First-principles data

rev-vdW-DF2 predicts that one Pd atom filling a single Al vacancy 2.5 Å beneath the Al/Sc-terminated (111) facet of Al3Sc has a height of Pd above the clean surface's top atoms of -2.54 Å, a displacement of Pd from the lattice site of 0.08 Å, a distance from Pd to the nearest Al of 2.81 Å, a distance from Pd to the nearest Sc of 2.93 Å, a Bader charge of Pd of -1.68 e and a largest displacement of a host atom of 0.13 Å.
rev-vdW-DF2 gives a single Pd_Si defect 0.6 Å beneath the Si-terminated (111) surface of C54-TiSi2 (axes a < b < c) (remark: the clean surface is partly reconstructed; metastable, as a structure with a displaced host atom lies lower) a height of Pd above the clean surface's top atoms of 0.10 Å, a displacement of Pd from the lattice site of 0.78 Å, a distance from Pd to the nearest Si of 2.41 Å, a distance from Pd to the nearest Ti of 2.56 Å, a Bader charge of Pd of -0.72 e and a largest displacement of a host atom of 0.32 Å.